Calculated properties

Within PET-OMat-S (machine-learned potential), neutral La_Ca in Ca2 La1 N2 (R-3m) (35-atom cell, μ_i = μ_i(pure element)) (remark: doubtful: it includes the strain energy of another functional's geometry) is found to have an energy of formation of -0.72 eV.

Neutral S_Se (site 1 of 4) in ordered Cd0.8Zn0.2S0.2Se0.8 (R3m) (30-atom cell, μ_i = μ_i(pure element)) was studied in HSE06 (remark: doubtful: it includes the strain energy of another functional's geometry), where its energy of formation equals -0.03 eV.

Within BEEF-vdW, neutral V_W (site 2 of 2) in S8 Ta1 W3 (Imm2) (24-atom cell, μ_i = μ_i(pure element)) (remark: doubtful: it includes the strain energy of another functional's geometry) is found to have an energy of formation of 4.80 eV.

Within MACE-MPA-0 (machine-learned potential), neutral V_Mg (next to 2 Al, 6 Ga and 4 Mg) in Al1 Ga5 Mg6 (Immm) (36-atom cell, μ_i = μ_i(pure element)) is found to have an energy of formation of 0.65 eV.

Neutral V_Sr in Rh4 Sb3 Sr2 Y1 (P-4m2) (30-atom cell, μ_i = μ_i(pure element)) was studied in MACE-MPA-0 (machine-learned potential), where its energy of formation equals 2.86 eV.

Neutral Pb_i in ordered PbS0.875Se0.125 (Cmmm) (32-atom cell, μ_i = μ_i(pure element)) was studied in HSE06 (remark: doubtful: it includes the strain energy of another functional's geometry), where its energy of formation equals 3.62 eV.

Neutral Nb_i in Ag1 In2 Nb1 (P4/mmm) (32-atom cell, μ_i = μ_i(pure element)) was studied in r²SCAN+D3(BJ), where its energy of formation equals 4.63 eV.

Within r²SCAN+D3(BJ), neutral S_Te (next to 3 Hf) in Hf1 S3 Sn1 Te1 (Cm) (24-atom cell, μ_i = μ_i(pure element)) is found to have an energy of formation of -1.26 eV.